At the r2SCAN+rVV10 level, tricarbonyl(cycloheptatriene)molybdenum adsorbed on a full inhibitor layer of butylphosphonic acid (bound by BuPO3H2 → PC4H10O3* + ½ H2; 5.6 per nm²) on TiN (100), bare (1.78 nm² cell) (remark: not checked against measurements) shows a ΔE<sub>ads</sub> for the molecularly adsorbed state (negative = stable) of -0.43 eV. At the r2SCAN-D4/SMD//B3LYP-D4 level, the breaking of the Hf-O bond in a cluster model of HfO<sub>2</sub>, Hf(OH)<sub>3</sub>-OHf(OH)<sub>3</sub>, on reaction with F⁻ in the aqueous phase (no further explicit waters, etchant at 1 mol/L, a path on which the metal first binds the new group) (remark: this method missed its lab check; the change with temperature is unreliable; the metal has fewer neighbors than in many solids, so may react far more easily than its film; the metal may hold too few waters; with so few waters the separated reactants lie too high, so the etchant seems too reactive; ωB97M-V's barriers on metals are below measured ones; forms with a further bridge, which can be much lower, were left out) shows a log10 k (Eyring, per bond, k in s⁻¹, 80 °C, 1 M etchant) of -1.9. At the r2SCAN+rVV10 on rescaled PBEsol geometries level, the [010] step on the (100) surface of Cu (Fm-3m, #225) (unreconstructed, one layer high, from the vicinal (701) surface with terraces 12.5 Å wide) (remark: such dipoles came out smaller than the few measured ones) shows an electric dipole moment of one repeat length of step (positive for work function change ΔΦ < 0) of 0.106 D. At the scalar-relativistic CCSD(T) level, a two-atom system of uncharged Ne and La in free space (lowest electronic state found, head-on collision, by centre-of-mass energy) (remark: not checked against measurements) shows a closest-approach distance at 1 eV of 2.215 Å, a closest-approach distance at 3 eV of 1.900 Å, a closest-approach distance at 10 eV of 1.584 Å, a closest-approach distance at 100 eV of 0.974 Å, a closest-approach distance at 300 eV of 0.747 Å and a closest-approach distance at 1000 eV of 0.510 Å. According to PBEsol, a single aluminum atom adsorbed on the Al/Sc-terminated (100) facet of Al<sub>3</sub>Sc in the L12 phase (ideal cut, lowest-energy termination) (remark: not checked against measurements) has an effective formation energy E<sub>f</sub>,eff at T = 300 °C, referenced to the stoichiometric bulk of 1.28 eV. At the LAK on r2SCAN geometries level, a Zn atom (bonded to 4 O; 3.51 Å from the defect) at an O vacancy holding one H (charge -1; as H on metal; the missing O was bonded to 2 In and 1 Zn; nearest metals Zn at 1.4 Å, Ga at 1.5 Å, In at 2.4 Å, Zn at 2.9 Å and Zn at 3.5 Å) in InGaZnO<sub>4</sub> (amorphous, quench rate = 3 K/ps) (remark: such values missed their lab check; a learned potential made the glass; metals trap two of the electrons, and in HSE06 such forms are almost never as stable as charge +1) shows a C_Q (e²qQ/h) of ⁶⁷Zn of 33.6 MHz. At the r2SCAN level, Mn substituting for Ir at the (111) coherent twin boundary in Ir (Fm-3m, #225) (remark: not checked against measurements) shows an E<sub>seg</sub> at the site nearest the fault plane, negative for binding of -0.115 eV. At the harmonic transition-state theory on r2SCAN+rVV10//rev-vdW-DF2 level, the reaction MoOCl3* → MoOCl2* + Cl* on Mo(321) (remark: the same calculation in rev-vdW-DF2 missed its lab check on barriers; it probably has a faster way to split; no saddle, as the path falls straight to the products) shows a base-10 logarithm of the forward reaction rate constant in s⁻¹ at 200 °C of 12.6, a base-10 logarithm of the forward reaction rate constant in s⁻¹ at 300 °C of 12.6, a base-10 logarithm of the forward reaction rate constant in s⁻¹ at 400 °C of 12.6, a log10 k<sub>b</sub> (s⁻¹ per site, unit coverages) at 300 °C of 5.4 and a log10 of the probability of reaction per surface impingement from the gas at 300 °C of 0.0. According to HSE06-D3(BJ)//r2SCAN+rVV10, the reaction C4H11O3Si* + H* → C4H10 + H2O3Si* at a full inhibitor layer of butyltrihydroxysilane (bound by Si(nBu)(OH)3 + OH* → SiC4H11O3* + H2O; 3.6 per nm²) on amorphous Al2O3 with 7.2 OH per nm² (1.11 nm² cell) (remark: r2SCAN+rVV10 missed its lab check on layers' densities and losses; a higher saddle may lie on the way; one patch of a glass that a learned potential made; the slab has a lower form) has an energy barrier to reaction of 2.13 eV. According to PBE0-D3(BJ)//ωB97X-D3(BJ), the gas-phase ion-pair dissociation e⁻ + VO(NH<sub>2</sub>)<sub>2</sub> → V(NH<sub>2</sub>)<sub>2</sub>⁺ + O⁻ + e⁻ (remark: not checked against measurements) has a minimum energy thermochemically required for the reaction at 0 K of 11.90 eV. According to r2SCAN with semicore states, an O atom (bonded to 2 In and 2 Zn at 2.04 to 2.29 Å) in amorphous multicomponent oxide with In, Ga and Zn cations in a mole ratio of 5:1:6 (defect-free, quenched sample 3) (remark: such values missed their lab check; a learned potential made the glass) has an oxygen-17 quadrupolar coupling C_Q of 3.84 MHz. At the RPBE//r2SCAN+rVV10 level, the etch step (*Si)3SiCl + HF(g) → (*Si)3SiF + HCl(g) (HF replacing Cl) on Si(111) with a single chlorine atom chemisorbed on each first-layer silicon atom (1.15 nm² cell) (remark: r2SCAN+rVV10 missed its lab check on barriers; a higher saddle may lie on the way) shows a forward barrier from the adsorbed state of 1.75 eV, a ΔE<sub>TS</sub> vs. isolated reactants of 1.76 eV and an E(TS) − E(adsorbed products) of 2.12 eV. According to scalar-relativistic r2SCAN, an isolated pair of neutral Cl and Xe atoms (lowest electronic state found, spin-unrestricted) has a twice the total spin projection (2S_z) at 2.2 Å of 1, a twice the total spin projection (2S_z) at 2.4 Å of 1, a twice the total spin projection (2S_z) at 2.6 Å of 1 and a twice the total spin projection (2S_z) at 2.8 Å of 1. According to RPBE, Al on Au's site paired with one Au vacancy in AuAl (P21/m) (cell with β = 92°) (remark: the same calculation in r2SCAN missed its lab check on diffusion in compounds; a lower path may exist) has a migration energy along the b axis of 0.58 eV, a total diffusion barrier along the b axis including defect formation, at stoichiometry and 300 °C of 1.78 eV and an activation energy for b-axis migration, measured from the lowest-lying metastable configuration on the path of 0.49 eV. At the ωB97M-V/C-PCM//B3LYP-D4 level, Ga<sub>2</sub>O<sub>3</sub> etching in water (cluster Ga(OH)<sub>2</sub>(H<sub>2</sub>O)-OGa(OH)<sub>2</sub>(H<sub>2</sub>O), Ga-O bond broken by 2 HF) (3 further explicit waters, etchant at 1 mol/L, its parts already together, a path on which the metal first binds the new group) (remark: this method missed its lab check; includes the metal's uptake of water; the metal may hold too few waters; forms with a further bridge, which can be much lower, were left out) shows a ΔG of the product complex vs. separated reactants (25 °C) of -40.8 kJ mol⁻¹. At the LAK on r2SCAN geometries level, an O atom (bonded to 3 In and 1 Ga at 1.86 to 2.35 Å) in amorphous ternary oxide containing indium and gallium in a mole ratio of 1 to 1 (defect-free, quenched sample 4) (remark: such values missed their lab check; a learned potential made the glass) shows an oxygen-17 quadrupolar coupling C_Q of 3.77 MHz.